DFT results

FeMn, (101) surface slab, ~8 Å thick ({111} of the parent cubic lattice), outermost Mn replaced by Pt by PBEsol (remark: doubtful: the cells may be in different spin or electronic states, so their differences needn't come from the stated change) -> nearest-neighbor distance averaged over all atoms 2.385 Å, vertical height h between the lowest and highest atoms 6.449 Å, distance from a substituted site to the nearest host atom in the film 2.441 Å
LiTlGe (P63mc), (10-10) surface, 3.9 Å film by PBEsol -> nearest-neighbor distance averaged over all atoms 2.793 Å, film thickness t from the outermost nuclear positions 3.982 Å, shortest interatomic distance 2.718 Å
trigonal PbSiGe2 (P3m1), (11-20) slab, film thickness 4.2 Å by PBE -> nearest-neighbor distance averaged over all atoms 2.521 Å, film thickness t from the outermost nuclear positions 3.156 Å, shortest interatomic distance 2.379 Å
orthorhombic Mo2WSi6 (C222), (0 0 1) slab, film thickness 6.6 Å by PBE -> nearest-neighbor distance averaged over all atoms 2.536 Å, film thickness t from the outermost nuclear positions 4.502 Å, shortest interatomic distance 2.451 Å